Simulation summary

Crystal, Symmetry, Case, Method, Remark, Result
amorphous InGaZnO4 (cooled at 270 K/ps), -, "Ga atom (neighbours O at 1.82, 1.86 and 1.91 Å; H at 1.57 Å; nearest metal Ga at 3.12 Å; 1.57 Å from the defect) at an O vacancy holding one H (charge +1; as H on metal; the missing O was bonded to 1 In, 1 Ga and 2 Zn; nearest metals Ga at 1.9 Å, Zn at 2.4 Å, Zn at 2.5 Å, In at 2.8 Å and Ga at 3.3 Å)", r2SCAN ΔSCF, "not checked against measurements; a learned potential made the glass; without the cell's charged background, about 0.2 eV higher per unit of positive charge", core-level Ga 2p binding-energy shift (relative to its element's mean in the defect-free film) 0.06 eV
glassy Ga₂O₃, -, "Ga atom (neighbours O at 1.87, 2.01, 2.04 and 2.05 Å; H at 1.52 Å; nearest metal Ga at 3.10 Å; 1.52 Å from the defect) at an O vacancy holding two H (charge 0; as two H on metals; the missing O was bonded to 3 Ga; nearest metals Ga at 1.8 Å, Ga at 1.8 Å, Ga at 2.5 Å, Ga at 3.1 Å and Ga at 3.5 Å)", HSE06 ΔSCF on r2SCAN geometries, not checked against measurements; a learned potential made the glass, core-level Ga 2p binding-energy shift (relative to its element's mean in the defect-free film) -0.47 eV
amorphous In-Ga-Zn oxide (In:Ga:Zn = 1:3:6), -, "Ga atom (with a share of the trapped electrons; neighbours O at 1.82, 1.90 and 1.92 Å; nearest metal Ga at 2.36 Å; 2.64 Å from the defect) at an O vacancy (charge 0; the missing O was bonded to 1 Ga and 3 Zn; nearest metals Zn at 2.1 Å, Zn at 2.1 Å, Zn at 2.5 Å, Ga at 2.6 Å and Ga at 3.1 Å)", r2SCAN ΔSCF, not checked against measurements; a learned potential made the glass, core-level Ga 2p binding-energy shift (relative to its element's mean in the defect-free film) -0.46 eV
bilayer of a-Al₂O₃ on top of a-InGaZnO₄, -, Ga atom (bonded to 3 O at 1.78 to 1.95 Å and 1 N at 1.93 Å; bonded to the added N; 4.1 Å into the amorphous InGaZnO4 from the interface) at an O vacancy with added N (charge +2; spin moment 1 μB; 2.6 Å into the amorphous InGaZnO4 from the interface) in a stack, r2SCAN ΔSCF on HSE06 geometries, atoms' shifts narrowly missed their lab check; one small model of the interface; the mean of any spin-split line; includes a wider rearrangement of the stack; atoms move off their sites, core-level Ga 2p binding-energy shift (relative to the same atom without the defect) 0.11 eV
bilayer of a-HfO₂ on top of a-InGa₃Zn₂O₈, -, Ga atom (bonded to 5 O at 1.89 to 2.03 Å; 2.1 Å from the defect's centre; 2.5 Å into the amorphous InGa3Zn2O8 from the interface) at an O vacancy (charge 0; 2.5 Å into the amorphous InGa3Zn2O8 from the interface) in a stack, PBEsol ΔSCF on HSE06 geometries, atoms' shifts narrowly missed their lab check; one small model of the interface, core-level Ga 2p binding-energy shift (relative to the mean line inside the amorphous InGa3Zn2O8 without the defect) -0.33 eV; initial-state part of the Ga 2p shift (relative to the mean line inside the amorphous InGa3Zn2O8 without the defect) -0.03 eV; final-state (screening) part of the Ga 2p shift (relative to the mean line inside the amorphous InGa3Zn2O8 without the defect) -0.30 eV
bilayer of a-HfO₂ on top of a-InGaZnO₄, -, Ga atom (bonded to 4 O at 1.82 to 1.90 Å; 2.9 Å from the defect's centre; 6.9 Å into the amorphous InGaZnO4 from the interface) at an O vacancy (charge +2; 5.2 Å into the amorphous InGaZnO4 from the interface) in a stack, HSE06 ΔSCF, atoms' shifts narrowly missed their lab check; one small model of the interface; includes a wider rearrangement of the stack; atoms move off their sites, core-level Ga 2p binding-energy shift (relative to the mean line inside the amorphous InGaZnO4 without the defect) -0.02 eV
non-crystalline Ga-Zn oxide of metal composition Ga:Zn = 2:1, -, "Ga atom (with a share of the trapped electrons; neighbours O at 1.87, 1.89 and 1.97 Å; nearest metal Ga at 2.38 Å; 3.97 Å from the defect) at interstitial H (charge -1; as a hydroxyl; nearest metals Ga at 2.4 Å, Ga at 2.4 Å, Ga at 2.5 Å, Ga at 2.5 Å and Ga at 2.6 Å)", LAK ΔSCF on r2SCAN geometries, "not checked against measurements; a learned potential made the glass; metals trap two of the electrons, and in HSE06 such forms are almost never as stable as charge +1; without the cell's charged background, about 0.2 eV higher per unit of positive charge", core-level Ga 2p binding-energy shift (relative to its element's mean in the defect-free film) -0.43 eV
zinc-blende GaAs, F-43m, "Cu on Ga's site, charge -2, atom: Ga with 4 As at 2.42 to 2.47 Å, 4.0 Å from the defect", PBEsol ΔSCF on r2SCAN geometries, "such values missed their lab check, which had only other elements; one k-point can split like atoms by about 0.3 eV", core-level Ga 2p binding-energy shift (relative to the perfect crystal) -0.54 eV
amorphous In-Ga-Zn oxide (In:Ga:Zn = 5:1:6), -, "Ga atom (neighbours O at 1.89, 1.92, 1.92, 1.98 and 1.99 Å; nearest metal Ga at 3.03 Å), defect-free, quenched sample 3", HSE06 ΔSCF on r2SCAN geometries, not checked against measurements; a learned potential made the glass, core-level Ga 2p binding-energy shift (relative to its element's mean in the defect-free film) 0.05 eV
amorphous 1:1:4 indium-gallium-zinc oxide, -, "Ga atom (neighbours O at 1.79, 1.82 and 1.87 Å; H at 1.77 Å; nearest metal In at 3.18 Å; 1.77 Å from the defect) at an O vacancy holding two H (charge +2; as one H on metal and a hydroxyl; the missing O was bonded to 2 Ga and 1 Zn; nearest metals Ga at 1.8 Å, Zn at 1.9 Å, Ga at 2.0 Å, Ga at 3.2 Å and Ga at 3.4 Å)", HSE06 ΔSCF on r2SCAN geometries, "not checked against measurements; a learned potential made the glass; without the cell's charged background, about 0.2 eV higher per unit of positive charge", core-level Ga 2p binding-energy shift (relative to its element's mean in the defect-free film) 0.47 eV
amorphous 2:2:1 indium-gallium-zinc oxide, -, "Ga atom (neighbours O at 1.85, 1.88, 1.91 and 2.01 Å; H at 1.63 Å; nearest metal In at 2.98 Å; 1.63 Å from the defect) at interstitial H (charge -1; as H on metal; nearest metals Ga at 1.6 Å, In at 1.9 Å, Ga at 2.7 Å, Zn at 3.1 Å and Ga at 3.2 Å)", r2SCAN ΔSCF, "not checked against measurements; a learned potential made the glass; usually not the lowest form at this charge; without the cell's charged background, about 0.2 eV higher per unit of positive charge", core-level Ga 2p binding-energy shift (relative to its element's mean in the defect-free film) -0.44 eV
GaN (gallium mononitride), -, "Ga self-interstitial complexed with a P dopant on a N site, charge +1, atom: Ga with 2 N at 1.90 to 2.18 Å, 4 Ga at 2.24 to 2.62 Å and 1 P at 2.32 Å, part of the defect", HSE06 ΔSCF on r2SCAN geometries, "such values missed their lab check, which had only other elements", core-level Ga 2p binding-energy shift (relative to the perfect crystal) 0.46 eV
amorphous Ga-Zn oxide (Ga:Zn = 5:1), -, "Ga atom (with a share of the trapped electrons; neighbours O at 1.83, 1.93 and 1.94 Å; nearest metal Ga at 2.58 Å; 1.51 Å from the defect) at an O vacancy (charge 0; the missing O was bonded to 3 Ga; nearest metals Ga at 1.4 Å, Ga at 1.5 Å, Ga at 2.1 Å, Ga at 3.2 Å and Ga at 3.3 Å)", LAK ΔSCF on r2SCAN geometries, not checked against measurements; a learned potential made the glass, core-level Ga 2p binding-energy shift (relative to its element's mean in the defect-free film) -0.50 eV
CuAu-type InGaAs₂, -, "H at an interstitial site complexed with H at an interstitial site, In and Ga in alternate (001) planes (the real alloy is mostly random), charge 0, atom: Ga with 4 As at 2.46 to 2.48 Å, 5.1 Å from the defect", HSE06 ΔSCF on r2SCAN geometries, "such values missed their lab check, which had only other elements; one k-point can split like atoms by about 0.3 eV", core-level Ga 2p binding-energy shift (relative to the perfect crystal) -0.04 eV
amorphous 5:1:3 indium-gallium-zinc oxide, -, "Ga atom (neighbours O at 1.80, 1.86 and 1.87 Å; H at 1.70 Å; nearest metal In at 2.95 Å; 1.7 Å from the defect) at an O vacancy holding one H (charge +1; as H on metal; the missing O was bonded to 2 In, 1 Ga and 1 Zn; nearest metals Ga at 2.0 Å, In at 2.3 Å, In at 2.5 Å, Zn at 2.5 Å and In at 3.4 Å)", LAK ΔSCF on r2SCAN geometries, "not checked against measurements; a learned potential made the glass; without the cell's charged background, about 0.2 eV higher per unit of positive charge", core-level Ga 2p binding-energy shift (relative to its element's mean in the defect-free film) 0.26 eV
quartz (silicon(IV) oxide), #154, "Ge dopant on a Si site complexed with a Ga dopant on a Si site, charge -1, atom: Ga with 4 O at 1.81 to 1.83 Å, part of the defect", HSE06 ΔSCF on r2SCAN geometries, "such values missed their lab check, which had only other elements", core-level Ga 2p binding-energy shift (relative to Ga on Si's site at charge -1) 0.04 eV
amorphous 1:3:2 indium-gallium-zinc oxide, -, "Ga atom (neighbours O at 1.86, 1.87, 1.91, 1.92 and 2.10 Å; nearest metal Ga at 2.80 Å; 2.49 Å from the defect) at interstitial H (charge +1; as a hydroxyl; nearest metals Ga at 2.5 Å, In at 2.6 Å, Zn at 2.7 Å, Ga at 2.9 Å and Ga at 3.3 Å)", LAK ΔSCF on r2SCAN geometries, "not checked against measurements; a learned potential made the glass; without the cell's charged background, about 0.2 eV higher per unit of positive charge", core-level Ga 2p binding-energy shift (relative to its element's mean in the defect-free film) 0.01 eV
Al2O3 on GaN(0001), -, Ga atom (bonded to 1 H at 1.76 Å and 4 N at 1.99 to 2.03 Å; bonded to the added H; 1.6 Å into the GaN from the interface at the N face (000-1) of GaN) at interstitial H (charge -1; 2.2 Å into the GaN from the interface at the N face (000-1) of GaN) in a stack, r2SCAN ΔSCF on HSE06 geometries, atoms' shifts narrowly missed their lab check; one small model of the interface; the glass has partly ordered, core-level Ga 2p binding-energy shift (relative to the same atom without the defect) -0.77 eV
non-crystalline In-Ga oxide of metal composition In:Ga = 1:2, -, "Ga atom (neighbours O at 1.90, 1.91, 1.98, 2.00, 2.14 and 2.33 Å; nearest metal Ga at 2.99 Å), defect-free, quenched sample 2", LAK ΔSCF on r2SCAN geometries, not checked against measurements; a learned potential made the glass, core-level Ga 2p binding-energy shift (relative to its element's mean in the defect-free film) -0.11 eV
amorphous Ga-Zn oxide (Ga:Zn = 1:1), -, "Ga atom (with a share of the trapped electrons; neighbours O at 1.89, 2.01 and 2.05 Å; nearest metal Zn at 2.41 Å; 2.92 Å from the defect) at interstitial H (charge -1; as a hydroxyl; nearest metals Ga at 2.4 Å, Zn at 2.4 Å, Ga at 2.7 Å, Ga at 2.8 Å and Ga at 2.8 Å)", r2SCAN ΔSCF, "not checked against measurements; a learned potential made the glass; metals trap two of the electrons, and in HSE06 such forms are almost never as stable as charge +1; includes a lasting rearrangement of the glass; without the cell's charged background, about 0.2 eV higher per unit of positive charge", core-level Ga 2p binding-energy shift (relative to its element's mean in the defect-free film) -0.71 eV
non-crystalline Ga-Zn oxide of metal composition Ga:Zn = 1:5, -, "Ga atom (with a share of the trapped electrons; neighbours O at 1.89, 1.90 and 1.96 Å; nearest metal Zn at 2.52 Å; 1.57 Å from the defect) at an O vacancy (charge 0; the missing O was bonded to 1 Ga and 2 Zn; nearest metals Ga at 1.6 Å, Zn at 1.7 Å, Zn at 2.4 Å, Zn at 2.8 Å and Zn at 2.8 Å)", r2SCAN ΔSCF, not checked against measurements; a learned potential made the glass, core-level Ga 2p binding-energy shift (relative to its element's mean in the defect-free film) -0.80 eV
Si (elemental silicon), -, "substitutional Zn dopant complexed with a substitutional Ga dopant, charge -1, atom: Ga with 3 Si at 2.37 Å and 1 Zn at 2.88 Å, part of the defect", r2SCAN ΔSCF, "such values missed their lab check, which had only other elements; one k-point can split like atoms by about 0.3 eV; less sure, as charge may have moved towards the hole", core-level Ga 2p binding-energy shift (relative to Ga on Si's site at charge -1) 0.73 eV; final-state (screening) part of the Ga 2p shift (relative to Ga on Si's site at charge -1) -0.05 eV
amorphous 1:1:2 indium-gallium-zinc oxide, -, "Ga atom (with a share of the trapped electrons; neighbours O at 1.88, 1.92 and 1.92 Å; nearest metal Ga at 2.56 Å; 1.55 Å from the defect) at an O vacancy (charge 0; the missing O was bonded to 1 In and 2 Ga; nearest metals Ga at 1.5 Å, Ga at 1.6 Å, In at 2.3 Å, Zn at 3.1 Å and Ga at 3.4 Å)", r2SCAN ΔSCF, not checked against measurements; a learned potential made the glass, core-level Ga 2p binding-energy shift (relative to its element's mean in the defect-free film) 0.00 eV
amorphous 1:2:1 indium-gallium-zinc oxide, -, "Ga atom (neighbours O at 1.79, 1.80, 1.85 and 1.89 Å; nearest metal Ga at 2.90 Å; 2.4 Å from the defect) at interstitial H (charge +1; as a hydroxyl; nearest metals Ga at 2.4 Å, In at 2.6 Å, In at 2.7 Å, In at 2.9 Å and In at 3.0 Å)", HSE06 ΔSCF on r2SCAN geometries, "not checked against measurements; a learned potential made the glass; without the cell's charged background, about 0.2 eV higher per unit of positive charge", core-level Ga 2p binding-energy shift (relative to its element's mean in the defect-free film) 0.05 eV
amorphous In-Ga oxide (In:Ga = 1:1), -, "Ga atom (with a share of the trapped electrons; neighbours O at 1.90, 1.90, 2.00 and 2.16 Å; nearest metal In at 2.65 Å; 3.3 Å from the defect) at interstitial H (charge -1; as a hydroxyl; nearest metals Ga at 2.5 Å, Ga at 2.5 Å, Ga at 2.5 Å, In at 2.5 Å and Ga at 3.1 Å)", LAK ΔSCF on r2SCAN geometries, "not checked against measurements; a learned potential made the glass; metals trap two of the electrons, and in HSE06 such forms are almost never as stable as charge +1; includes a lasting rearrangement of the glass; without the cell's charged background, about 0.2 eV higher per unit of positive charge", core-level Ga 2p binding-energy shift (relative to its element's mean in the defect-free film) -0.38 eV
pseudomorphic GaP/Si(001), -, Ga atom (bonded to 2 Si at 2.36 Å and 2 P at 2.41 Å; at the interface) in a stack, HSE06 ΔSCF, atoms' shifts narrowly missed their lab check; one small model of the interface, core-level Ga 2p binding-energy shift (relative to the mean line inside the GaP) -0.75 eV
Al₂SiO₅ layer on the (0001) surface of GaN, -, Ga atom (bonded to 4 N at 1.89 to 1.95 Å; 1.7 Å into the GaN from the interface at the N face (000-1) of GaN) in a stack, PBEsol ΔSCF on HSE06 geometries, atoms' shifts narrowly missed their lab check; one small model of the interface, core-level Ga 2p binding-energy shift (relative to the mean line inside the GaN) 0.08 eV; initial-state part of the Ga 2p shift (relative to the mean line inside the GaN) 0.00 eV; final-state (screening) part of the Ga 2p shift (relative to the mean line inside the GaN) 0.08 eV
amorphous 2:3:1 indium-gallium-zinc oxide, -, "Ga atom (with a share of the trapped electrons; neighbours O at 1.90, 1.93 and 1.98 Å; nearest metal Ga at 2.40 Å; 2.52 Å from the defect) at interstitial H (charge -1; as a hydroxyl; nearest metals Zn at 2.5 Å, Ga at 2.5 Å, Ga at 2.6 Å, Ga at 2.8 Å and Ga at 3.2 Å)", LAK ΔSCF on r2SCAN geometries, "not checked against measurements; a learned potential made the glass; metals trap two of the electrons, and in HSE06 such forms are almost never as stable as charge +1; without the cell's charged background, about 0.2 eV higher per unit of positive charge", core-level Ga 2p binding-energy shift (relative to its element's mean in the defect-free film) -0.30 eV
Al₀.₂₅Ga₀.₇₅N grown pseudomorphically on GaN(0001), -, Ga atom (bonded to 3 N at 1.88 Å; 2.0 Å from the defect's centre; 3.5 Å into the GaN from the interface at the N face (000-1) of GaN) at interstitial H (charge +1; 5.4 Å into the GaN from the interface at the N face (000-1) of GaN) in a stack, PBEsol ΔSCF on HSE06 geometries, atoms' shifts narrowly missed their lab check; one small model of the interface; the alloy is an ordered stand-in, core-level Ga 2p binding-energy shift (relative to the mean line inside the GaN without the defect) 1.03 eV; initial-state part of the Ga 2p shift (relative to the mean line inside the GaN without the defect) 1.16 eV; final-state (screening) part of the Ga 2p shift (relative to the mean line inside the GaN without the defect) -0.13 eV
non-crystalline In-Ga oxide of metal composition In:Ga = 1:5, -, "Ga atom (with a share of the trapped electrons; neighbours O at 1.84, 1.90 and 1.94 Å; nearest metal Ga at 2.55 Å; 4.61 Å from the defect) at an O vacancy holding one H (charge -1; as H on metal; the missing O was bonded to 3 Ga; nearest metals Ga at 2.1 Å, Ga at 2.2 Å, Ga at 2.3 Å, Ga at 3.1 Å and Ga at 3.7 Å)", r2SCAN ΔSCF, "not checked against measurements; a learned potential made the glass; metals trap two of the electrons, and in HSE06 such forms are almost never as stable as charge +1; includes a lasting rearrangement of the glass; without the cell's charged background, about 0.2 eV higher per unit of positive charge", core-level Ga 2p binding-energy shift (relative to its element's mean in the defect-free film) -0.34 eV
Ga-terminated GaAs(001)/Al₂O₃ heterostructure, -, "Ga atom (bonded to 1 H at 1.58 Å, 1 O at 1.93 Å and 2 As at 2.41 to 2.44 Å; 0.8 Å into the GaAs from the interface) in a stack", HSE06 ΔSCF, atoms' shifts narrowly missed their lab check; one small model of the interface, core-level Ga 2p binding-energy shift (relative to the mean line inside the GaAs) -0.10 eV
c-diindium trioxide, -, "H at an interstitial site complexed with a Ga dopant on an In site, charge +1, on the In site with 6 O at 2.13 to 2.23 Å, atom: Ga with 5 O at 1.89 to 2.09 Å, part of the defect", r2SCAN ΔSCF, "such values missed their lab check, which had only other elements", core-level Ga 2p binding-energy shift (relative to Ga on In's site at charge 0) 0.54 eV; initial-state part of the Ga 2p shift (relative to Ga on In's site at charge 0) 0.57 eV; final-state (screening) part of the Ga 2p shift (relative to Ga on In's site at charge 0) -0.03 eV